C10H16F6N10O2Si in P-1
functional: r2SCAN+rVV10
theoretical least direct gap: 3.81 eV

Cs2ThSnTe4 in P2/m, monoclinic
functional: hybrid DFT (HSE06)
theoretical least direct gap: 1.56 eV
theoretical band gap with spin-orbit coupling: 1.27 eV
theoretical least direct gap with spin-orbit coupling: 1.50 eV